Pd6MgCa in P4/mmm, #123 | DFT-r2SCAN | ωp: 4.54 eV | rms band velocity at the Fermi level: 3.95 ×10⁵ m/s | λ × ρ0: 11.9 ×10⁻¹⁶ Ω m² | min. plasma freq.: 4.43 eV | largest principal plasma frequency: 4.59 eV | resistivity–mean free path product along the best axis: 11.5 ×10⁻¹⁶ Ω m²